{"formula": "YNi3Rh2", "sg": "P6/mmm", "xc": "DFT-PBEsol", "remark": "doubtful: the cell and its end members may not have kept one structure", "energy of mixing from YNi5 and YRh5 in the P6/mmm structure [meV/atom]": 27.79}